| Crystal | Symmetry | Case | Method | Remark | Result |
|---|---|---|---|---|---|
| Heusler HfCu2Al | Fm-3m | neutral Cu-on-Al antisite, 32-atom cell | HSE06 | - | density of states within about 0.4 eV of the Fermi energy 0.211 states/eV per atom |
| Ta<sub>2</sub>Se | P4/nmm | rhenium on the tantalum site (14-fold site), 1 in 16 | LAK | - | density of states within about 0.4 eV of the Fermi energy 0.568 states/eV per atom |
| Lu<sub>4</sub>Ru<sub>7</sub>Ge<sub>6</sub> | Im-3m | - | r²SCAN | - | density of states within about 0.4 eV of the Fermi energy 0.713 states/eV per atom |
| Ge4Si5C3 | P3m1 | neutral Ge-on-C antisite (site 2 of 3), 36-atom cell | GFN1-xTB (tight binding) | - | density of states within about 0.4 eV of the Fermi energy 0.136 states/eV per atom |
| NbMoCu<sub>2</sub>Al<sub>8</sub> | P312 | neutral copper-site vacancy (next to 9 Al and 3 Mo), 36-atom cell | PBEsol | - | density of states within about 0.4 eV of the Fermi energy 0.617 states/eV per atom |
| Pt4AgZn5 | P4/mmm | - | OFR2 | - | density of states within about 0.4 eV of the Fermi energy 0.242 states/eV per atom |
| TiRuSi | P-62m | - | PBEsol | doubtful: the average over energy may be far from the value at the Fermi level itself, and can even change the other way | density of states within about 0.4 eV of the Fermi energy 0.714 states/eV per atom |
| Pt<sub>7</sub>Cu | Fm-3m | bismuth on the copper site, 1 in 4 | rev-vdW-DF2 | - | density of states within about 0.4 eV of the Fermi energy 1.112 states/eV per atom |
| CaMg<sub>5</sub>Pt<sub>6</sub> | Cmmm | cadmium on the magnesium site (site 2 of 3), 1 in 15 | r²SCAN | - | density of states within about 0.4 eV of the Fermi energy 0.231 states/eV per atom |
| Zr<sub>4</sub>NbC<sub>5</sub> | I4/mmm | - | LDA | - | density of states within about 0.4 eV of the Fermi energy 0.231 states/eV per atom |
| BaNb<sub>7</sub>O<sub>9</sub> | P4/mmm | gallium on the niobium site (site 3 of 3), 1 in 14 | BEEF-vdW | - | density of states within about 0.4 eV of the Fermi energy 0.270 states/eV per atom |
| Ta<sub>4</sub>Mo<sub>3</sub>Ir | Pmmm | neutral tantalum-site vacancy (next to 2 Ir and 6 Mo), 32-atom cell | HSE06 | - | density of states within about 0.4 eV of the Fermi energy 0.494 states/eV per atom |
| Ca<sub>2</sub>Pt<sub>2</sub>In | C2/c | - | LDA | - | density of states within about 0.4 eV of the Fermi energy 0.389 states/eV per atom |
| Sn2Si5C | Pm | B substituting for C, 1 in 4 | PBEsol | - | density of states within about 0.4 eV of the Fermi energy 0.244 states/eV per atom |
| niobium monoxide | Pm-3m | silicon on the niobium site, 1 in 12 | PBEsol | - | density of states within about 0.4 eV of the Fermi energy 0.370 states/eV per atom |
| RuAgBi<sub>2</sub>O<sub>6</sub> | R3 | neutral fluorine interstitial, 30-atom cell | PBEsol | doubtful: the moment doesn't fit the electron count, so bands are partly filled on this k-mesh | density of states within about 0.4 eV of the Fermi energy 0.454 states/eV per atom; spin polarisation of the electronic states near the Fermi level -0.91 %; total spin moment per cell 2.62 μB; largest local spin magnetic moment μ<sub>spin</sub> 0.561 μB |
| Ti<sub>8</sub>C<sub>3</sub>N<sub>4</sub> | C2/m | - | OFR2 | - | density of states within about 0.4 eV of the Fermi energy 0.342 states/eV per atom |
| SnSb<sub>3</sub> | Pmm2 | - | r²SCAN | - | density of states within about 0.4 eV of the Fermi energy 0.408 states/eV per atom |
| Ti<sub>2</sub>MoCo<sub>9</sub> | R3m | neutral cobalt-site vacancy (site 2 of 3), 36-atom cell | PBEsol | - | density of states within about 0.4 eV of the Fermi energy 1.283 states/eV per atom; spin polarisation of the electronic states near the Fermi level -5.30 %; total spin moment per cell 2.416 μB; largest local spin magnetic moment μ<sub>spin</sub> 0.461 μB |
| LaCoGeN | P4/nmm | neutral oxygen interstitial, 32-atom cell | HSEsol | - | density of states within about 0.4 eV of the Fermi energy 0.274 states/eV per atom |
| BaW<sub>4</sub>O<sub>12</sub> | Im-3m | tin on the tungsten site, 1 in 8 | PBEsol | - | density of states within about 0.4 eV of the Fermi energy 0.090 states/eV per atom |
| Ti<sub>3</sub>Ir<sub>4</sub>In | P4/mmm | - | HSE06 | - | density of states within about 0.4 eV of the Fermi energy 0.381 states/eV per atom |
| TaIrCo4 | F-43m | neutral Co vacancy, 24-atom cell | LDA | - | density of states within about 0.4 eV of the Fermi energy 1.425 states/eV per atom; spin polarisation of the electronic states near the Fermi level -43.92 %; total spin moment per cell 19.09 μB; largest local spin magnetic moment μ<sub>spin</sub> 1.266 μB |
| Ba<sub>2</sub>LaAu | P4mm | - | AM05 | - | density of states within about 0.4 eV of the Fermi energy 1.195 states/eV per atom |